Simulation summary

compound	case	theory	remark	IR intensity per cell from the dynamic dipole normal to the surface [km/mol]
Q³ α-cristobalite SiO2(101) surface (4.9 SiOH nm⁻²)	band of the bend of OH bonded to Si (mixed with the Si-O stretch of OH bonded to Si; motion of the slab's own bonds; one mode per cell) at the reacting site before the step O-H* + HfCp(NMe2)3 → O-Hf(NMe2)3* + CpH, lateral cell size 1.6 nm²	r²SCAN+rVV10	not checked against measurements	2.2